When a freestanding Hf0.5Zr0.5O2 membrane with (100) faces and 8 cation layers, derived from the tetragonal P42/nmc polymorph (indexed with a = 3.6 Å, b = 3.6 Å, c = 5.2 Å, alternating Hf/Zr planes, -3% in-plane biaxial strain, unpassivated) is calculated with r2SCAN+rVV10 (remark: not checked against measurements; the film left that phase as it relaxed, and what it became depends on the search), the average Bader charge per cation in cation layer 7 from the higher-E_vac surface is 2.65 e and the average Bader charge per cation in cation layer 8 from the higher-E_vac surface is 2.62 e.